Ga5N2PAs2 (space group R3m, no. 160) | HSEsol | DOS near E_F (about ±0.2 eV): 0.050 states/eV per atom
In2Sn2BiSb (space group P-4m2, no. 115) | HSE06 (remark: doubtful: the cell and its end members may not have kept one structure) | mixing energy relative to InSnBi and InSnSb in the F-43m structure: -1.566 meV per atom
Sc2Pt4ZnCd (space group Cmmm, no. 65) | rSCAN | calculated VBM–CBM gap: 0.00 eV
LiZrSe2 (space group P-3m1, no. 164), -0.75% uniaxial strain along [0001] | TM | atomic volume: 19.4 Å³ per atom
Cd5S2Se3 (space group Imm2, no. 44) | PET-MAD-S 1.6 (machine-learned potential) | directionally averaged lattice thermal conductivity κ_L at 300 K: 6.886 W/m·K | direction-averaged lattice contribution to the thermal conductivity at 300 K with every element isotopically pure: 7.082 W/m·K
InGaAl2N4 (space group R-3m), +1% biaxial strain in the (0001) plane | HSE06 | calculated VBM–CBM gap: 3.22 eV
InCuAsO4 (space group I-4, no. 82) | PBEsol+U | DOS near E_F (about ±0.2 eV): 0.251 states/eV per atom
W2SiGe3 (space group Amm2, no. 38) | r2SCAN-L | formation energy per atom: 0.11 eV/atom